compound; symmetry; case; theory; result
ZrFe2Co2Si2; Pnnm; double counting: fixed, bands: r2scan, kelvin: 600; r2SCAN+DMFT at 600 K with a fixed double counting, paramagnetic; "paramagnet's gap by DMFT 0.0 eV; paramagnet's largest lasting local moment along one axis by DMFT 1.16 μB; largest instantaneous local moment along one axis by DMFT 2.04 μB"
ScZr3Fe3RuSn4; Pm; double counting: fixed, bands: r2scan, kelvin: 600; r2SCAN+DMFT at 600 K with a fixed double counting, paramagnetic; "paramagnet's gap by DMFT 0.0 eV; paramagnet's largest lasting local moment along one axis by DMFT 1.54 μB; largest instantaneous local moment along one axis by DMFT 2.20 μB"
vanadium(II) sulfide; Pnma; double counting: fixed, bands: pbesol, kelvin: 600; PBEsol+DMFT at 600 K with a fixed double counting, paramagnetic; "paramagnet's gap by DMFT 0.0 eV; mass enhancement by DMFT 1.50; electronic heat capacity coefficient γ by DMFT, per formula unit 7.2 mJ/(mol K²); paramagnet's largest lasting local moment along one axis by DMFT 0.40 μB; largest instantaneous local moment along one axis by DMFT 1.89 μB"
Ba2V3CrAs4; P4_2/mcm; double counting: fixed, bands: pbesol, kelvin: 600; PBEsol+DMFT at 600 K with a fixed double counting, paramagnetic; "paramagnet's gap by DMFT 0.0 eV; paramagnet's largest lasting local moment along one axis by DMFT 3.26 μB; largest instantaneous local moment along one axis by DMFT 3.59 μB"
Co2Zn3; I4/mmm; double counting: fixed, bands: r2scan, kelvin: 600; r2SCAN+DMFT at 600 K with a fixed double counting, paramagnetic; "paramagnet's gap by DMFT 0.0 eV; paramagnet's largest lasting local moment along one axis by DMFT 0.26 μB; largest instantaneous local moment along one axis by DMFT 1.32 μB"
ScCoPdSn; P4/nmm; double counting: fixed, bands: r2scan, kelvin: 600; r2SCAN+DMFT at 600 K with a fixed double counting, paramagnetic; "paramagnet's gap by DMFT 0.0 eV; paramagnet's largest lasting local moment along one axis by DMFT 0.56 μB; largest instantaneous local moment along one axis by DMFT 1.42 μB"
TiFeNiAl; F-43m; double counting: fixed, bands: r2scan, kelvin: 600; r2SCAN+DMFT at 600 K with a fixed double counting, paramagnetic; "paramagnet's gap by DMFT 0.0 eV; mass enhancement by DMFT 1.50; electronic heat capacity coefficient γ by DMFT, per formula unit 12.5 mJ/(mol K²); paramagnet's largest lasting local moment along one axis by DMFT 0.40 μB; largest instantaneous local moment along one axis by DMFT 1.64 μB"
FeRhGa2; Fm-3m; double counting: fixed, bands: r2scan, kelvin: 600; r2SCAN+DMFT at 600 K with a fixed double counting, paramagnetic; "paramagnet's gap by DMFT 0.0 eV; paramagnet's largest lasting local moment along one axis by DMFT 0.39 μB; largest instantaneous local moment along one axis by DMFT 1.76 μB"
CrMn3Al2B4; Pmm2; double counting: fixed, bands: pbesol, kelvin: 600; PBEsol+DMFT at 600 K with a fixed double counting, paramagnetic; "paramagnet's gap by DMFT 0.0 eV; mass enhancement by DMFT 1.61; electronic heat capacity coefficient γ by DMFT, per formula unit 29.9 mJ/(mol K²); paramagnet's largest lasting local moment along one axis by DMFT 0.54 μB; largest instantaneous local moment along one axis by DMFT 1.90 μB"
Ti5VCrBi; Amm2; -; PBEsol+DMFT at 600 K with a fixed double counting, paramagnetic; "paramagnet's gap by DMFT 0.0 eV; mass enhancement by DMFT 1.53; electronic heat capacity coefficient γ by DMFT, per formula unit 52.3 mJ/(mol K²); instantaneous local moment by DMFT 2.43 μB; lasting local moment by DMFT 1.22 μB"
Sr7Al2Ti4V2As2O17; I4/mmm; u: 5.8, j: 0.8, double counting: following, bands: pbesol, kelvin: 600; PBEsol+DMFT at 600 K with U = 5.8 eV and J = 0.8 eV, paramagnetic; "paramagnet's gap by DMFT 0.0 eV; paramagnet's largest lasting local moment along one axis by DMFT 1.44 μB; largest instantaneous local moment along one axis by DMFT 2.39 μB"
TiCrAs; P-62m; double counting: fixed, kelvin: 600; PBEsol+DMFT at 600 K with a fixed double counting, paramagnetic; "paramagnet's gap by DMFT 0.0 eV; mass enhancement by DMFT 1.40; electronic heat capacity coefficient γ by DMFT, per formula unit 5.7 mJ/(mol K²); paramagnet's largest lasting local moment along one axis by DMFT 0.30 μB; largest instantaneous local moment along one axis by DMFT 1.99 μB"
TcMn2B; Cmcm; double counting: fixed, bands: pbesol, kelvin: 600; PBEsol+DMFT at 600 K with a fixed double counting, paramagnetic; "paramagnet's gap by DMFT 0.0 eV; mass enhancement by DMFT 2.66; electronic heat capacity coefficient γ by DMFT, per formula unit 33.7 mJ/(mol K²); paramagnet's largest lasting local moment along one axis by DMFT 1.24 μB; largest instantaneous local moment along one axis by DMFT 2.34 μB"
FeRu2P3; Pnma; double counting: fixed, bands: r2scan, kelvin: 600; r2SCAN+DMFT at 600 K with a fixed double counting, paramagnetic; "paramagnet's gap by DMFT 0.0 eV; mass enhancement by DMFT 1.50; electronic heat capacity coefficient γ by DMFT, per formula unit 16.7 mJ/(mol K²); paramagnet's largest lasting local moment along one axis by DMFT 0.45 μB; largest instantaneous local moment along one axis by DMFT 1.68 μB"
HfTiFe3Ga; R3m; double counting: fixed, bands: r2scan, kelvin: 600; r2SCAN+DMFT at 600 K with a fixed double counting, paramagnetic; paramagnet's gap by DMFT 0.0 eV
Co2CrSi Heusler alloy; -; double counting: fixed, bands: pbesol, kelvin: 600; PBEsol+DMFT at 600 K with a fixed double counting, paramagnetic; "paramagnet's gap by DMFT 0.0 eV; lasting local moment by DMFT 2.69 μB; instantaneous local moment by DMFT 3.11 μB"